| Formula | Symmetry | Case | Method | Remark | Result | lab value |
|---|---|---|---|---|---|---|
| BiSbTe3 | - | sheet | HSE06@PBE | - | electron affinity 4.08 eV | - |
| Li2AuSb | F-43m | - | DFT-PBEsol | without LO-TO splitting | highest phonon wavenumber at q = 0 (without LO–TO splitting) 318 cm^-1 | - |
| HfTiGeSi3 | C2 | biaxially strained by -2.4% in the (010) plane | PET-OMat-S (machine-learned potential) | - | volume 15.2 Å³ per atom | - |
| 8H-zinc sulfide | - | under uniaxial strain of +2% in the [0001] direction, other dimensions fixed | SevenNet-l3i5 (machine-learned potential) | - | strain energy 3.093 meV/atom; uniaxial stress (+ tensile, − compressive) 2.417 GPa | - |
| Ga3PAs2 | P6_3mc | +1.6% biaxial strain in (10-10), no Poisson relaxation | PET-MAD-S 1.6 (machine-learned potential) | - | strain energy 5.880 meV/atom; half-trace of the in-plane stress tensor (compression negative) 2.556 GPa | - |
| SnSi2 | I4/mmm | - | DFT-PBEsol | - | density of states within about 0.2 eV of the Fermi energy 0.457 states/eV per atom; energy relative to the P3m1 phase 145.3 meV/atom | - |
| body-centered cubic niobium | - | - | DFT-PBEsol | - | B0 185 GPa | bulk modulus = 171 GPa (isothermal, K' fixed at ultrasonic value, high-pressure X-ray diffraction) |
| InGaAl2O6 | R3 | under uniaxial strain of -2% in the [0001] direction | r²SCAN+D3(BJ) | - | volume 9.6 Å³ per atom | - |
| Ba2SiGeF12 | C2/m | - | BLYP | - | volume 14.7 Å³ per atom | - |
| Mg2ZnO3 | P-3m1 | - | WC | - | calculated E_gap 3.08 eV | - |
| ordered InAs0.5Sb0.5 | P-4m2 | - | r²SCAN+D3(BJ) | - | single-crystal elastic constant C44 31.80 GPa; Poisson's ratio from the Hill-averaged bulk and shear moduli 0.296; empirical-model Hv 3.679 GPa; longitudinal sound velocity vl (polycrystalline) 3.861 km s⁻¹; aggregate shear-wave velocity VS 2.077 km s⁻¹; Debye temperature ΘD from the average sound velocity 219.0 K | - |
| RbAlO2 (rubidium aluminate) | Fd-3m | +1.6% biaxial strain in (111), no Poisson relaxation | HSE06@PBE | - | calculated E_gap 4.87 eV | - |
| BaSrHf2O6 | P4/mmm | under uniaxial strain of -1% in the [110] direction | GLLB-SC | doubtful | directional harmonic mean hole mass ⟨1/mh*⟩⁻¹ 1.461 m_0 | - |
| VO2 | I41/amd | - | DFT-PBEsol | - | density of states within about 0.2 eV of the Fermi energy 0.627 states/eV per atom; DOS spin polarization near EF 94.83 %; largest local spin magnetic moment μ_spin 1.049 μ_B | - |
| InGaP2 | P3m1 | - | GFN1-xTB (tight binding) | - | volume 24.1 Å³ per atom | - |
| α-Si3N4 | P31c | +1.6% biaxial strain in the (10-10) plane | RPBE | doubtful | directional harmonic mean hole mass ⟨1/mh*⟩⁻¹ 1.465 m_0 | - |